Calculated properties

* In2O3 (amorphous), In atom (bonded to 6 O; 3.95 Å from the defect) at an O vacancy holding one H (charge +1; as H on metal; the missing O was bonded to 3 In; nearest metals In at 2.1 Å, In at 2.3 Å, In at 3.1 Å, In at 3.7 Å and In at 3.9 Å): HSE06 on r2SCAN geometries (remark: such values missed their lab check, which had only other elements; a learned potential made the glass; includes a lasting rearrangement of the glass) ¹¹⁵In C_Q -344 MHz
* neutral Xe atom interacting with a neutral Hg atom in vacuum, lowest electronic state found, relative to the separated-atom limit: scalar-relativistic r2SCAN (remark: not checked against measurements) interaction energy at a separation of 1.5 Å 48.11 eV, interaction energy at a separation of 1.6 Å 33.38 eV, interaction energy at a separation of 1.8 Å 16.58 eV, interaction energy at a separation of 2 Å 8.560 eV, interaction energy at a separation of 2.2 Å 4.576 eV, interaction energy at a separation of 2.4 Å 2.499 eV
* Al/F co-substituted rutile TiO2 (1 Ti-site Al and 1 O-site F per 8 f.u.), lowest-energy configuration found, (101) film coherently strained to MoO2, space group P1, ideal rutile axes: LDA (remark: the same calculation in r2SCAN+rVV10 missed its lab check; functionals disagree on how polar it is; for one orientation of the dopants; the cell is polar, so this may be a frozen ferroelectric's response; r2SCAN+rVV10 missed a lab check of how strain shifts anatase's soft mode; undoped rutile TiO2 comes out much too soft) soft-mode wavenumber along a 27 1/cm, wavenumber of the soft transverse optical phonon polarised along b 27 1/cm, ω_soft (E ∥ c) 27 1/cm, soft-mode fraction of the ionic dielectric tensor component ε_ion,aa 0.11, relative contribution of the soft mode to the lattice dielectric constant along b 0.42, relative weight of the soft mode in the phonon part of the permittivity (E ∥ c) 0.22
* Hf(NMe2)4 adsorbed on 4H-SiC(0001), with one OH on each top Si atom, coverage 1.02 per nm², reacted: HfC8H25N4 (with H from the surface, on O): rev-vdW-DF2//r2SCAN+rVV10 (remark: not checked against measurements; an idealized termination; other products may be lower) adsorption energy with surface reaction, referenced to the gas-phase molecule (exothermic negative) -1.36 eV
* alpha-quartz SiO2 [P3221], Ga_{Si}–C_{Si} center, q = 0, point group C1: RPBE at r2SCAN's lattice defect bond length d_C-O (shortest) 1.246 Å
* the Σ3 (112)[1-10] symmetric tilt grain boundary in rock-salt ZrN: GGA-PBEsol (remark: not checked against measurements) GB energy 2.431 J m-2
* the second transition state in the aqueous oxidation of the Si-Si bond of Si(SiH3)(CH3)(OH)-SiH3 (a cluster model of silicon with carbon) by peracetic acid, 3 further explicit waters, etchant at 1 mol/L, multistep oxidation; at this point: Si-O forms, Si-Si breaks, O-O breaks and H transfer: B3LYP-D4/C-PCM r(Si–Si_leaving) 2.451 Å, modulus of the imaginary frequency ωi 488 1/cm
* exit-channel complex of the gas-phase NbBr5 + Al(C2H5)3 → Nb(C2H5)Br4 + Al(C2H5)2Br ligand exchange, singlet spin state: PBE0-D3(BJ)//ωB97X-D3(BJ) (remark: not checked against measurements) enthalpy at 298 K with respect to the infinitely separated reactants -134.4 kJ mol⁻¹